When Nb7Rh (space group R-3m) is calculated with r2SCAN, the states at the Fermi level per eV per atom of its element (Nb 4d) is 0.66 and the states at the Fermi level per eV per atom of its element (Rh 4d) is 0.35.

When orthorhombic intermetallic Y2IrSn6 (space group Cmmm) is calculated with r2SCAN, the states at the Fermi level per eV per atom of its element (Y 4d) is 0.51, the states at the Fermi level per eV per atom of its element (Ir 5d) is 0.32, the states at the Fermi level per eV per atom of its element (Sn 5s) is 0.040 and the states at the Fermi level per eV per atom of its element (Sn 5p) is 0.30.

When tetragonal intermetallic Sc2PdIn (space group P4/mmm) is calculated with r2SCAN, the states at the Fermi level per eV per atom of its element (Sc 3d) is 0.69, the states at the Fermi level per eV per atom of its element (Pd 4d) is 0.22, the states at the Fermi level per eV per atom of its element (In 5s) is 0.034 and the states at the Fermi level per eV per atom of its element (In 5p) is 0.32.

When orthorhombic lanthanum indium silicide (La3InSi) (space group Fmm2) is calculated with r2SCAN, the states at the Fermi level per eV per atom of its element (La 5d) is 0.70, the states at the Fermi level per eV per atom of its element (La 4f) is 0.062, the states at the Fermi level per eV per atom of its element (In 5s) is 0.017, the states at the Fermi level per eV per atom of its element (In 5p) is 0.27 and the states at the Fermi level per eV per atom of its element (Si 3p) is 0.15.